DFT results

With r2SCAN+rVV10, we obtain for TiCl4 adsorbate on hydroxylated monoclinic HfO2(-111) with surface densities of 2.3 nm⁻² terminal OH, 2.3 nm⁻² bridging OH and 2.3 nm⁻² H2O (non-dissociative adsorption, θ = 0.76 nm⁻²) (remark: partly dissociated, with a bond stretched by over 18%; a bond of the surface opens) a shortest Cl-Hf bond length between adsorbate and surface of 2.68 Å, a shortest Ti-O bond length between adsorbate and surface of 1.69 Å, a smallest H-acceptor separation among surface-donated O-H···Cl hydrogen bonds of 2.19 Å and a maximum adsorption-induced Ti–Cl bond length change of 0.478 Å.